Computed values

Calculations on Cr segregant at the Ti-terminated Ir(111)/TiN(111) coincidence interface (solute at the most compressed of the Ir sites, 1.02 nm² of interface per solute, matching 16:13 surface unit cells, rotated 13.9°, TiN at 0.8% and 0.8% strain) with r2SCAN meta-GGA (remark: not checked against measurements; an idealized interface, with no sites tried inside the TiN) yield a segregation energy from a substitutional site in bulk Ir (negative if bound) of 0.13 eV. With RPBE, we obtain for Ru at the Ir(111)/N-terminated wurtzite AlN(000-1) coincidence interface (Γ = 1/0.77 atoms/nm², 4:3 interface supercell, twisted by 30°, AlN lattice strained 1% and 1%) (remark: not checked against measurements; an idealized interface, with no sites tried inside the AlN) a segregation energy from a substitutional site in bulk Ir (negative if bound) (most stable site) of 0.04 eV. With r2SCAN meta-GGA, we obtain for Ru at the fcc Ir Σ9 (114)[1-10] symmetric tilt GB (Ir substitutional site, 0.9 Å off the boundary plane, 1 solute/1.25 nm²) (remark: this method missed its lab check) a segregation energy from a substitutional site in bulk Ir (negative if bound) of 0.02 eV. Calculations on the coherent Ir(111)/Ru(0001) interface doped with Mg (solute coverage 1 atom per 0.77 nm², 1:1 coincidence cell, 0° rotation, Ru strained 0.5% and 0.5%) with RPBE (remark: not checked against measurements; an idealized interface, with no sites tried inside the Ru) yield a segregation energy from a substitutional site in bulk Ir (negative if bound) (most stable site) of 0.02 eV. Calculations on Mg at the Ir(111)/3C-SiC(111) coincidence interface with Si-terminated SiC (substituting on the most open Ir site, one solute atom per 0.77 nm², matched at 4:3 surface cells, rotated by 30°, SiC strained by 1.9% and 1.9%) with r2SCAN meta-GGA (remark: not checked against measurements; an idealized interface, with no sites tried inside the SiC) yield a segregation energy from a substitutional site in bulk Ir (negative if bound) of -0.62 eV. Calculations on Mn at the Ir/TaN coincidence phase boundary, (111) plane of Ir against the N-terminated (0001) plane of WC-type TaN (Γ = 1/1.02 atoms/nm², 16:13 interface supercell, twisted by 13.9°, TaN lattice strained 2.7% and 2.7%) with r2SCAN meta-GGA (remark: not checked against measurements; an idealized interface, with no sites tried inside the TaN) yield a segregation energy from a substitutional site in bulk Ir (negative if bound) (most stable site) of -0.88 eV.